DFT results

Calculations on MnVB3 (Cmcm) with r²SCAN yield a modulus of rigidity of 232 GPa and a modulus of elasticity of 538 GPa.
Calculations on SnAl2O5 (P-1) with r²SCAN yield a modulus of rigidity of 74 GPa and a modulus of elasticity of 192 GPa.
Calculations on NiAsO3 (P1) with r²SCAN yield a modulus of rigidity of 49 GPa and a modulus of elasticity of 126 GPa.
Calculations on AuSi (Cmcm) with PBEsol yield a modulus of rigidity of 28 GPa and a modulus of elasticity of 73 GPa.
Calculations on defect chalcopyrite Al2ZnSe4 with r²SCAN yield a modulus of rigidity of 28 GPa and a modulus of elasticity of 69 GPa.
With r²SCAN, we obtain for BaTm2NiO5 (Pnma) a modulus of rigidity of 80 GPa and a modulus of elasticity of 203 GPa.
Calculations on Li3BN2 (P42/mnm) with r²SCAN yield a modulus of rigidity of 52 GPa and a modulus of elasticity of 126 GPa.
With r²SCAN, we obtain for Cr3Si-type OsMo3 a modulus of rigidity of 128 GPa and a modulus of elasticity of 337 GPa.
Calculations on AlVB (Cmcm) with r²SCAN yield a modulus of rigidity of 147 GPa and a modulus of elasticity of 347 GPa.
With r²SCAN+rVV10, we obtain for PbHg3Li4 (P4/mmm) a modulus of rigidity of 20 GPa and a modulus of elasticity of 51 GPa.
With r²SCAN, we obtain for IrHf6Sb2 (P-62m) a modulus of rigidity of 73 GPa and a modulus of elasticity of 186 GPa.
Calculations on Zn12Cu6Ni (R-3) with r²SCAN+rVV10 yield a modulus of rigidity of 51 GPa and a modulus of elasticity of 135 GPa.